Calculated properties

free-standing ZrO2 slab (parent phase: tetragonal P42/nmc, orientation: (101), cation layers: 6), Miller indices referred to the 3.6 × 3.6 × 5.2 Å cell, unpassivated, 1 Y_Zr + 1 H_i per 45 Å² surface cell, dopants in the second cation layer by PBEsol on r2SCAN+rVV10 geometries (remark: the same calculation in r2SCAN+rVV10 missed its lab check; the doped film is only metastable with the dopants in the middle) -> Y seg. energy vs. mid-slab position (favourable when negative) -0.366 eV per Y